{"formula": "Au2 Rb2 Se1 Te1", "sg": "Amm2", "xc": "PET-MAD-S 1.6 (machine-learned potential)", "formation energy [eV per atom]": -0.82}
{"formula": "Ag3 Ga3 Mg1", "sg": "R-3", "case": "neutral missing Mg atom, 28-atom cell", "xc": "PBEsol", "density of states within about 0.4 eV of the Fermi level [states/eV per atom]": 0.272}
{"formula": "Fe1 Ga2 Mn1 Pt2 Ti2", "sg": "P-4m2", "case": "substitutional Cu on the Mn site, 1 in 4", "xc": "r²SCAN", "remark": "doubtful: the cells may be in different spin or electronic states, so their differences needn't come from the stated change", "substitution energy [eV]": -0.26}
{"formula": "La3 O7 Ta1", "sg": "P-1", "case": "substitutional Cl on the O site (site 6 of 7), 1 in 28", "xc": "r²SCAN", "net spin moment of the cell [μB]": 1, "largest spin moment on one atom [μB]": 0.309}
{"formula": "Ru3 Ta4 W1", "sg": "I4/mmm", "case": "substitutional Nb on the Ta site, 1 in 16", "xc": "r²SCAN", "density of states within about 0.4 eV of the Fermi level [states/eV per atom]": 0.814}
{"formula": "Mg3S2Se", "sg": "Immm", "case": "(010) surface, 5.3 Å film", "xc": "r²SCAN", "surface energy [J/m²]": 0.40}
{"formula": "W3MoSSe7", "sg": "Pm", "case": "neutral Se vacancy (site 3 of 7), 24-atom cell, from the pure elements", "xc": "vdW-DF-cx", "remark": "doubtful: it includes the strain energy of another functional's geometry", "formation energy [eV]": 3.34}
{"formula": "Ag8 Cu1", "sg": "P-1", "case": "(001)-oriented surface, 6.1 Å film", "xc": "r²SCAN", "surface energy [J/m²]": 1.10}
{"formula": "ZrFe3B2", "sg": "P6/mmm", "xc": "r²SCAN", "density of states within about 0.4 eV of the Fermi level [states/eV per atom]": 0.565, "spin polarisation near the Fermi level [%]": -37.18, "largest spin moment on one atom [μB]": 1.736}
{"formula": "Pd5 Sr4 Zn3", "sg": "P-6m2", "case": "substitutional Hg on the Zn site (site 2 of 2), 1 in 9", "xc": "r2SCAN+SOC", "density of states within about 0.4 eV of the Fermi level [states/eV per atom]": 0.366}
{"formula": "As1 Cu1 Ga2 Te2", "sg": "I-4m2", "case": "(100)-oriented surface, 4.2 Å film", "xc": "HSE12s", "computed band gap [eV]": 1.05}
{"formula": "Ga1 Si3 Sr4", "sg": "Pmm2", "case": "substitutional As on the Si site (site 1 of 3), 1 in 12", "xc": "SG4", "remark": "doubtful: it includes the strain energy of another functional's geometry", "substitution energy [eV]": -0.64}